1. MoO(C6H6) adsorbed on the Mo (110) facet: rev-vdW-DF2 C-H bond length within the adsorbate 1.16 Å, Mo-O bond length within the adsorbate 2.07 Å